First-principles data

Crystal	Space group	Method	Result
Mg6AgIn2	P-62m	DFT (r2SCAN)	volume 22 Å³/atom
hexagonal barium rhodium copper antimonide (Ba2RhCuSb2)	P-6m2, #187	r2SCAN+rVV10	colour CIELAB (L*) 68; colour CIELAB (a*) -2; colour CIELAB (b*) 4; colour CIELAB (C*) 5